Crystal, Space group, Theory, Calculated band-gap energy [eV]
Pt2Ba3O9, R-3c, HSE06, 0.00